Simulation summary

gaseous SeMe(NiPr2)⁻, doublet, in loosely held pieces, anion of: (diisopropylamido)(methyl)selenium
functional: ωB97X-D3(BJ)
zero-point energy correction: 6.240 eV